Task: estimate the DFT-LDA result for tetragonal (P42/nmc) ZrO2 with Ce on 6.25% of the cation sites (clamped to the polar phase's (001) plane at -2% biaxial strain, in its own lowest orientation, one quasi-random Zr30Ce2O64 cell) (remark: not checked against measurements).
Answer: mean optical permittivity 5.76

Task: estimate the r2SCAN+rVV10 result for monoclinic (P21/c) HfO2 with Te on 3.12% of the cation sites (stress-free, one quasi-random Hf31TeO64 cell) (remark: not checked against measurements).
Answer: mean optical permittivity 4.64

Q: What does r2SCAN+rVV10 give for tetragonal (P42/nmc) Hf0.5Zr0.5O2 with Al on 3.12% of the cation sites and F on 1.56% of the anion sites (stress-free, one quasi-random Zr16Hf15AlO63F cell) (remark: not checked against measurements)?
A: The mean optical permittivity is 4.86.

Task: estimate the GGA-PBEsol result for polar Pca2₁ HfO₂ containing Eu on 6.25% of cation sites together with compensating O-site vacancies on 1.56% of O sites (stress-free, one quasi-random Hf30Eu2O63 cell) (remark: not checked against measurements).
Answer: mean optical permittivity 5.09

Q: What does GGA-PBEsol give for HfO₂ in the tetragonal P42/nmc structure with Yb replacing 12.5% of the cations, charge-balanced by vacancies on 3.12% of the O sites (stress-free, one quasi-random Hf28Yb4O62 cell) (remark: not checked against measurements; the tetragonal cell is distorted, and is tetragonal only on average; the cell is held, and may deform if free; nearer to cubic than to tetragonal)?
A: The mean optical permittivity is 5.04.

Q: What does r²SCAN give for Si-doped tetragonal Hf₀.₅Zr₀.₅O₂ (P42/nmc) with 18.8% of the cation sites substituted (stress-free, one quasi-random Hf13Zr13Si6O64 cell) (remark: not checked against measurements; the tetragonal cell is distorted, and is tetragonal only on average; the cell is held, and may deform if free)?
A: The mean optical permittivity is 4.56.

Q: What does r²SCAN give for polar o-HfO₂ co-doped with cation-site Nb (12.5%) and anion-site N (6.25%) (stress-free, one quasi-random Hf28Nb4O60N4 cell) (remark: not checked against measurements)?
A: The mean optical permittivity is 5.16.

Task: estimate the r²SCAN result for Hf₀.₅Zr₀.₅O₂ in the tetragonal P42/nmc structure with Sc replacing 6.25% of the cations, charge-balanced by vacancies on 1.56% of the O sites (clamped to the polar phase's (111) plane at -1% biaxial strain, in its own lowest orientation, one quasi-random Hf15Zr15Sc2O63 cell) (remark: not checked against measurements; the tetragonal cell is distorted, and is tetragonal only on average).
Answer: mean optical permittivity 4.86

Q: What does r²SCAN give for Al/V co-doped tetragonal HfO₂ (P42/nmc) with 6.25% Al and 6.25% V on the cation sites (stress-free, one quasi-random Hf28Al2V2O64 cell) (remark: not checked against measurements; the tetragonal cell is distorted, and is tetragonal only on average)?
A: The mean optical permittivity is 4.72.

Task: estimate the GGA-PBEsol result for polar Pca2₁ Hf₀.₅Zr₀.₅O₂ containing Sb on 6.25% of cation sites together with compensating O-site vacancies on 1.56% of O sites (stress-free, one quasi-random Hf15Zr15Sb2O63 cell) (remark: not checked against measurements).
Answer: mean optical permittivity 5.48

Task: estimate the DFT-LDA result for HfO₂ in the tetragonal P42/nmc structure with Mg replacing 3.12% of the cations, charge-balanced by vacancies on 1.56% of the O sites (clamped to the polar phase's (001) plane at -2% biaxial strain, in its own lowest orientation, one quasi-random Hf31MgO63 cell) (remark: not checked against measurements; the cell is held, and may deform if free).
Answer: mean optical permittivity 5.13

Task: estimate the r2SCAN+rVV10 result for ZrO₂ in the tetragonal P42/nmc structure with Cd replacing 6.25% of the cations, charge-balanced by vacancies on 3.12% of the O sites (stress-free, one quasi-random Zr30Cd2O62 cell) (remark: not checked against measurements).
Answer: mean optical permittivity 5.04

Task: estimate the GGA-PBEsol result for tetragonal (P42/nmc) ZrO₂ doped with Sn on 3.12% of the cation sites, plus uncompensated vacancies on 1.56% of the O sites (stress-free, one quasi-random Zr31SnO63 cell) (remark: not checked against measurements).
Answer: mean optical permittivity 5.68

Q: What does r2SCAN+rVV10 give for ZrO₂ in the tetragonal P42/nmc structure with Ni replacing 6.25% of the cations, charge-balanced by vacancies on 3.12% of the O sites (stress-free, one quasi-random Zr30Ni2O62 cell) (remark: not checked against measurements)?
A: The mean optical permittivity is 5.07.

Q: What does r²SCAN give for tetragonal (P42/nmc) Hf0.5Zr0.5O2 with Al on 6.25% of the cation sites, Ge on 3.12% of the cation sites and compensating vacancies on 1.56% of the O sites (stress-free, one quasi-random Zr15Hf14Al2GeO63 cell) (remark: not checked against measurements; the tetragonal cell is distorted, and is tetragonal only on average)?
A: The mean optical permittivity is 4.73.

Q: What does r²SCAN give for Ti-doped tetragonal HfO₂ (P42/nmc) with 12.5% of the cation sites substituted (clamped to the polar phase's (111) plane at -2% biaxial strain, in its own lowest orientation, one quasi-random Hf28Ti4O64 cell) (remark: not checked against measurements; the tetragonal cell is distorted, and is tetragonal only on average)?
A: The mean optical permittivity is 4.86.

Task: estimate the HSE result for B-doped monoclinic ZrO₂ (P21/c) with B on 6.25% of cation sites and charge-compensating vacancies on 1.56% of O sites (stress-free, one quasi-random Zr30B2O63 cell) (remark: not checked against measurements).
Answer: mean optical permittivity 4.36

Q: What does DFT-LDA give for tetragonal Hf₀.₅Zr₀.₅O₂ (P42/nmc) whose cation sites are 3.12% Y and 3.12% Ga and whose O sites are 1.56% vacant for charge compensation (stress-free, one quasi-random Hf15Zr15YGaO63 cell) (remark: not checked against measurements)?
A: The mean optical permittivity is 5.32.

Q: What does DFT-LDA give for tetragonal Hf₀.₅Zr₀.₅O₂ (P42/nmc) whose cation sites are 3.12% La and 3.12% Y and whose O sites are 1.56% vacant for charge compensation (stress-free, one quasi-random Hf15Zr15LaYO63 cell) (remark: not checked against measurements; the cell is held, and may deform if free)?
A: The mean optical permittivity is 5.34.

Task: estimate the GGA-PBEsol result for tetragonal Hf₀.₅Zr₀.₅O₂ (P42/nmc) whose cation sites are 12.5% La and 6.25% Si and whose O sites are 3.12% vacant for charge compensation (stress-free, one quasi-random Hf13Zr13La4Si2O62 cell) (remark: not checked against measurements; the tetragonal cell is distorted, and is tetragonal only on average).
Answer: mean optical permittivity 5.08

Task: estimate the GGA-PBEsol result for ZrO₂ in the tetragonal P42/nmc structure with La replacing 12.5% of the cations, charge-balanced by vacancies on 3.12% of the O sites (clamped to the polar phase's (111) plane at +2% biaxial strain, in its own lowest orientation, one quasi-random Zr28La4O62 cell) (remark: not checked against measurements; the tetragonal cell is distorted, and is tetragonal only on average).
Answer: mean optical permittivity 5.36

Q: What does r2SCAN+rVV10 give for Fe-doped monoclinic HfO₂ (P21/c) with Fe on 12.5% of cation sites and charge-compensating vacancies on 3.12% of O sites (stress-free, one quasi-random Hf28Fe4O62 cell) (remark: not checked against measurements)?
A: The mean optical permittivity is 4.73.

Task: estimate the r2SCAN+rVV10 result for polar o-Hf₀.₅Zr₀.₅O₂ co-doped with cation-site V (12.5%) and anion-site N (6.25%) (stress-free, one quasi-random Hf14Zr14V4O60N4 cell) (remark: not checked against measurements).
Answer: mean optical permittivity 5.25

Task: estimate the HSE result for orthorhombic Pca2_1 HfO₂ with Y and Ti on 6.25% and 3.12% of the cation sites and compensating V_O on 1.56% of the O sites (stress-free, one quasi-random Hf29Y2TiO63 cell) (remark: not checked against measurements).
Answer: mean optical permittivity 4.39